Co8BeAl5 (space group Cmmm) by r²SCAN -> formation energy per atom -0.35 eV atom⁻¹
Na2CoO3 (space group Cmc21) by r²SCAN+U -> largest atom-resolved magnetic moment 2.90 Bohr magnetons, saturation magnetisation μ_0M_s 0.00 T, energy change from FM to the most stable non-FM ordering -223 meV per magnetic atom
Al$_2$SnSi$_2$ (space group Pmma) by r²SCAN -> crystal density 3.67 g/cm^3, energy relative to competing phases 79 meV/atom, atomisation energy per atom 3.88 eV atom⁻¹, N(E$_F$) 0.23 per eV per atom
Li$_2$MnSiO$_4$(O$_2$) (space group P2$_1$/m) by r²SCAN -> largest atom-resolved magnetic moment 2.49 Bohr magnetons, saturation magnetisation μ_0M_s 0.00 T, energy change from FM to the most stable non-FM ordering -15 meV per magnetic atom
HfNbSi$_2$ (space group P2$_1$/c) by r²SCAN -> crystal density 8.35 g/cm^3, energy relative to competing phases 67 meV/atom, atomisation energy per atom 6.27 eV atom⁻¹, N(E$_F$) 0.34 per eV per atom
TiNb$_4$Te$_2$S$_6$(01-2) surface (space group P-1) by r²SCAN -> γ$_{surf}$ 0.30 J m-2
LiV$_3$Rh$_4$Sb$_3$Te (space group P-43m), double counting: fixed, bands: pbesol, kelvin: 600 by PBEsol+DMFT at 600 K with a fixed double counting, paramagnetic -> DMFT-calculated electronic gap of the paramagnet 0.0 eV, ratio of the DMFT effective mass to the band mass 1.56, electronic specific heat coefficient γ per formula unit from dynamical mean-field theory 35.9 mJ/(mol K²), max. long-lived local moment m$_z$ (DMFT, PM phase) 0.63 Bohr magnetons, maximum DMFT instantaneous local moment √⟨m_z²⟩ 2.00 Bohr magnetons
SrMg$_2$In$_2$N$_4$ (space group P-3m1) by r²SCAN -> atomic volume 14.7 A^3/atom
MoOBr$_3$ (space group P4$_2$nm) by r²SCAN+U+rVV10 -> crystal density 4.59 g/cm^3, energy relative to competing phases 17 meV/atom
cotunnite HfO$_2$(101) surface (space group Pnma) by r²SCAN -> γ$_{surf}$ 1.42 J m-2
VCr$_2$C$_2$ (space group Cmcm), spin polarisation off by r²SCAN -> G-modulus 89.6 GPa, elastic modulus 245 GPa
Ag2ScRuO5 (space group P-1) by r²SCAN -> atomic volume 14.2 A^3/atom
CuMgGe$_3$N$_5$ (space group C2) by r²SCAN -> atomic volume 11.3 A^3/atom
CrTiO$_4$ (space group Cc) by r²SCAN+U -> magnetization M 0.33 Bohr magnetons per atom
Be$_2$(BO$_3$)(NO$_3$) (space group P1) by r²SCAN+rVV10 -> formation energy per atom -1.97 eV atom⁻¹
LaTiVO6 (space group P-1) by r²SCAN+rVV10 -> formation energy per atom -3.30 eV atom⁻¹
CaY$_2$Po$_4$ (space group C2/m) by r²SCAN+rVV10 -> bulk modulus B 29 GPa
Nd$_2$PdBi (space group C2/c), spin polarisation off by r²SCAN -> atomic volume 28.7 A^3/atom
CaAlO$_2$ (space group Imma) by r²SCAN -> crystal density 3.18 g/cm^3, energy relative to competing phases 265 meV/atom, atomisation energy per atom 5.60 eV atom⁻¹, N(E$_F$) 0.16 per eV per atom
HfNiAs$_2$ (space group P6$_3$/mmc) by r²SCAN+rVV10 -> crystal density 9.72 g/cm^3, energy relative to competing phases 86 meV/atom, atomisation energy per atom 5.11 eV atom⁻¹, N(E$_F$) 0.40 per eV per atom
CuPd$_2$F$_6$ (space group Pbca) by r²SCAN -> formation energy per atom -1.53 eV atom⁻¹
Au$_7$P$_6$ (space group Ibam), spin polarisation off by r²SCAN+rVV10 -> atomic volume 19.2 A^3/atom
SrCu$_4$O$_3$ (space group Cm) by r²SCAN -> magnetization M 0.00 Bohr magnetons per atom
LiFeSi$_2$O$_6$ (space group C2) by r²SCAN+U -> G-modulus 32 GPa, elastic modulus 78 GPa
TlNi$_2$Te$_2$(101) surface (space group I4/mmm) by r²SCAN -> γ$_{surf}$ 0.21 J m-2
Cs$_3$CdO$_2$(NO$_3$) (space group P-1) by HSE06 -> theoretical band gap 2.33 eV
FeSnSe3 (space group P-1) by HSE06+D3 -> theoretical minimum direct band gap 1.00 eV, crystal density 6.13 g/cm^3
Co$_3$Ni$_4$ (space group I4/mmm), u: 5.0, double counting: fixed, bands: r2scan, kelvin: 600 by r²SCAN+DMFT at 600 K with U = 5 eV and a fixed double counting -> spectral weight on magnetic ions normalised to the total at the poorer edge of the DMFT energy gap, assigned 0 if there is no gap or a broad band sets it 0.00 %
Fe$_{18}$C$_5$ (space group P312) by r²SCAN with spin-orbit coupling in second variation -> r2SCAN m$_{orb}$ at the site with the largest local moment 0.063 Bohr magnetons
Cd$_2$Ru$_2$O$_7$ (space group Fd-3m) by HSE06 -> magnetization M 0.00 Bohr magnetons per atom
Mg$_3$Sc$_2$Te$_6$ (space group Cm) by r²SCAN+rVV10 -> theoretical minimum direct band gap 1.77 eV
Fe$_2$F$_7$ (space group Imma) by a test of r²SCAN+U's magnetic order (no splitting calculated) -> average altermagnetic spin splitting (HSE06) 0.000 eV